First-principles data

Compound	Case	Method	Remark	log10(k∞/cm³ molecule⁻¹ s⁻¹) at 100 °C	log10(k∞/cm³ molecule⁻¹ s⁻¹) at 200 °C	log10(k∞/cm³ molecule⁻¹ s⁻¹) at 300 °C	log10(k∞/cm³ molecule⁻¹ s⁻¹) at 400 °C
gas-phase oxygen transfer Rh(acac) + N2O → RhO(acac) + N2	acac: acetylacetonate	transition-state theory with Eckart tunneling on r2SCAN-D4//ωB97X-D3(BJ)	the same calculation in ωB97M-V missed its lab check on rates; a ground state's spin is unsure	-12.9	-13.1	-13.3	-13.3
gas-phase reaction Zr(N(CH3)2)4 + HOSiH2OSiH2OH → Zr(OSiH2OSiH2OH)(N(CH3)2)3 + HN(CH3)2	path: proton relay through the neighboring OH; second reactant: a molecular model of a pair of neighbouring silanols; surface modeled: silica	transition-state theory with Eckart tunneling on r2SCAN-D4//ωB97X-D3(BJ)	not checked against measurements; the direct proton transfer may be lower; overstated, as the saddle lies below the reactants	-9.6	-10.3	-11.5	-12.3
addition reaction MoO2Br2 + H2 → MoH(O)(OH)Br2 in the gas phase	-	transition-state theory with Eckart tunneling on ωB97M-V//ωB97X-D3(BJ)	not checked against measurements; may be far slower at low pressure	-35.4	-30.8	-27.6	-25.2
gas-phase reaction of Rh(CH2CHCH2)(CO)2 with SiH2Cl2 giving the oxidative-addition product Rh(CH2CHCH2)(SiH2Cl)Cl(CO)2	-	transition-state theory with Eckart tunneling on ωB97M-V//ωB97X-D3(BJ)	this method missed its lab check on rates; may be far slower at low pressure	-25.5	-23.4	-22.0	-20.9
the gas-phase protolysis RhCl(CO)2 + N2H4 → Rh(NH2NH)(CO)2 + HCl	-	transition-state theory with Eckart tunneling on PBE0-D3(BJ)//ωB97X-D3(BJ)	the same calculation in ωB97M-V missed its lab check on rates; overstated, as the saddle lies below the reactants; the pair may be trapped as a complex	-9.9	-10.3	-10.9	-11.6
gas-phase abstraction reaction of TaF5 with SiH3 to give TaF4 and SiH3F	-	transition-state theory with Eckart tunneling on ωB97M-V//ωB97X-D3(BJ)	not checked against measurements; strong spin-orbit coupling is left out	-14.9	-14.6	-14.3	-14.1
gas-phase abstraction reaction of SiH2Cl2 with CH3 to give SiHCl2 and CH4	-	transition-state theory with Eckart tunneling on r2SCAN-D4//ωB97X-D3(BJ)	-	-14.2	-13.8	-13.6	-13.3
gas-phase reaction Hf(CH3)2Cp2 + Si(NH2)4 → Hf(NHSi(NH2)3)(CH3)2Cp + CpH	second reactant: a molecular model of an amino group; surface modeled: silicon nitride	transition-state theory with Eckart tunneling on PBE0-D3(BJ)//ωB97X-D3(BJ)	not checked against measurements; another of the model's groups binds in the highest saddle, which may lie too low	-26.9	-24.8	-23.3	-22.2
gas-phase silylation WH2Cp2 + SiH2Cl2 → WH(SiHCl2)Cp2 + H2	-	transition-state theory with Eckart tunneling on r2SCAN-D4//ωB97X-D3(BJ)	not checked against measurements	-33.2	-29.5	-27.0	-25.2
homogeneous gas-phase silylation step TiF4 + Si2Cl6 → Ti(SiCl3)F3 + SiCl3F	-	transition-state theory with Eckart tunneling on r2SCAN-D4//ωB97X-D3(BJ)	not checked against measurements; a far lower saddle may exist; another path may be far faster	-41.3	-35.7	-32.0	-29.4
gas-phase reaction H2O + cyclo[OSiH2OSiH2OSiH2OSiH2] → HOSiH2OSiH2OSiH2OSiH2OH	second reactant: a molecular model of a siloxane ring of four Si; surface modeled: silica	transition-state theory with Eckart tunneling on ωB97M-V//ωB97X-D3(BJ)	not checked against measurements	-28.6	-25.4	-23.3	-21.7
gas-phase reaction CH3CH2SH + cyclo[NHSiH2NHSiH2] → CH3CH2SSiH2NHSiH2NH2	second reactant: a molecular model of a silazane ring of two Si; surface modeled: silicon nitride	transition-state theory with Eckart tunneling on ωB97M-V//ωB97X-D3(BJ)	not checked against measurements; a structure keeps a stray imaginary mode	-28.2	-25.6	-23.8	-22.5
gas-phase abstraction Ta((CH3)3CN)(N(CH3)2)3 + H → Ta(CH3C(CH2)(CH3)N)(N(CH3)2)3 + H2	-	transition-state theory with Eckart tunneling on ωB97M-V//ωB97X-D3(BJ)	not checked against measurements	-15.8	-14.6	-13.8	-13.2
homogeneous gas-phase silylation step AlH(CH3)2 + SiHCl3 → AlH(SiCl3)(CH3) + CH4	-	transition-state theory with Eckart tunneling on PW6B95-D3(BJ)//ωB97X-D3(BJ)	not checked against measurements	-29.6	-26.5	-24.4	-22.9
vapor-phase conversion of SiBr4 and AlCl3 into SiBr3Cl and AlBrCl2 by exchange of ligands	-	transition-state theory with Eckart tunneling on PW6B95-D3(BJ)//ωB97X-D3(BJ)	not checked against measurements	-22.0	-20.5	-19.5	-18.7
gas-phase silylation Rh(C2H4)2(acac) + SiH4 → Rh(C2H4)2(SiH3) + Hacac	Hacac: acetylacetone (enol), acac: acetylacetonate	transition-state theory with Eckart tunneling on PBE0-D3(BJ)//ωB97X-D3(BJ)	not checked against measurements	-25.1	-22.3	-20.4	-19.1